PBEsol on HSE06 geometries gives the model's 63 O atoms bonded to two Ge in the amorphous GeO2 in a stack of atomistic model 2 of GeO2 on the (001) surface of germanium (remark: atoms' shifts narrowly missed their lab check; one small model of the interface) a mean initial-state ΔBE(O 1s) relative to the a-GeO2 interior average of -0.01 eV, a lowest initial-state O 1s BE shift with respect to the average line position inside the a-GeO2 of -0.44 eV and a max initial-state ΔEB(O 1s) relative to the average EB inside the amorphous GeO2 of 0.25 eV. r2SCAN predicts that the 11 O atoms (those within 4 Å of the defect) at an O vacancy (charge +2; the missing O was bonded to 3 In and 1 Ga; nearest metals In at 2.2 Å, Ga at 2.2 Å, In at 2.4 Å, In at 2.9 Å and Zn at 3.5 Å) in amorphous InGaZnO4 (remark: not checked against measurements; a learned potential made the glass; without the cell's charged background, about 0.2 eV higher per unit of positive charge) has an average initial-state O 1s core-level binding energy shift relative to the same atoms in the defect-free structure of 0.14 eV. r2SCAN predicts that the 10 O atoms (those within 4 Å of the defect) at an O vacancy (charge +2; the missing O was bonded to 3 In and 1 Zn; nearest metals Zn at 1.7 Å, In at 2.6 Å, In at 2.7 Å, In at 2.8 Å and Zn at 3.2 Å) in amorphous In-Zn oxide (In:Zn = 1:3) (remark: not checked against measurements; a learned potential made the glass; includes a lasting rearrangement of the glass; without the cell's charged background, about 0.2 eV higher per unit of positive charge) has an average initial-state O 1s core-level binding energy shift relative to the same atoms in the defect-free structure of 0.13 eV. r2SCAN predicts that the 13 O atoms (those within 4 Å of the defect) at an O vacancy (charge +2; the missing O was bonded to 1 In and 2 Ga; nearest metals In at 1.9 Å, Ga at 2.0 Å, Ga at 2.1 Å, In at 3.3 Å and In at 3.4 Å) in a-In-Ga-O (cation ratio In:Ga = 1:2) (remark: not checked against measurements; a learned potential made the glass; includes a lasting rearrangement of the glass; without the cell's charged background, about 0.2 eV higher per unit of positive charge) has an average initial-state O 1s core-level binding energy shift relative to the same atoms in the defect-free structure of 0.30 eV. r2SCAN predicts that the 12 non-hydroxyl O atoms (those within 4 Å of the defect) at interstitial H (charge +1; as a hydroxyl; nearest metals Zn at 2.4 Å, Ga at 2.4 Å, In at 2.4 Å, Ga at 2.8 Å and In at 2.8 Å) in amorphous In-Ga-Zn oxide (In:Ga:Zn = 1:2:1) (remark: not checked against measurements; a learned potential made the glass; without the cell's charged background, about 0.2 eV higher per unit of positive charge) has an average initial-state O 1s core-level binding energy shift relative to the same atoms in the defect-free structure of 0.15 eV. PBEsol on r2SCAN geometries gives the model's 2 O atoms bonded to one Ru and one Si in the amorphous SiO2 in a stack of amorphous SiO2 capacitor with Ru(0001) electrodes and 1.1 excess O atoms per nm² (remark: atoms' shifts narrowly missed their lab check; one small model of the interface; the shift's zero is unsure by a few tenths of an eV) a mean O 1s binding energy shift in the initial-state approximation, relative to the average binding energy in amorphous SiO2 at 3–5.5 Å from the metal of -0.46 eV, a minimum initial-state ΔEB(O 1s) relative to the mean EB at 3–5.5 Å from the metal in amorphous SiO2 of -0.60 eV and a maximum initial-state ΔEB(O 1s) relative to the mean EB at 3–5.5 Å from the metal in amorphous SiO2 of -0.33 eV. r2SCAN gives the 11 O atoms (those within 4 Å of the defect) at interstitial H (charge -1; as H on metal; nearest metals Zn at 1.7 Å, In at 1.9 Å, Zn at 2.8 Å, Zn at 2.9 Å and Zn at 3.2 Å) in amorphous oxide with a metal composition of In:Ga:Zn = 1:3:6 (remark: not checked against measurements; a learned potential made the glass; usually not the lowest form at this charge; without the cell's charged background, about 0.2 eV higher per unit of positive charge) an average initial-state O 1s core-level binding energy shift relative to the same atoms in the defect-free structure of -0.22 eV. PBEsol on r2SCAN geometries gives the model's 28 O atoms bonded to four Hf in the amorphous HfO2 in a stack of amorphous HfO2 sandwiched between TiN(001) electrodes (remark: atoms' shifts narrowly missed their lab check; one small model of the interface; the stack has a lower, rebuilt form; the shift's zero is unsure by a few tenths of an eV) a mean O 1s binding energy shift in the initial-state approximation, relative to the average binding energy in amorphous HfO2 at 3–5.5 Å from the metal of 0.17 eV, a minimum initial-state ΔEB(O 1s) relative to the mean EB at 3–5.5 Å from the metal in amorphous HfO2 of -0.22 eV and a maximum initial-state ΔEB(O 1s) relative to the mean EB at 3–5.5 Å from the metal in amorphous HfO2 of 0.70 eV.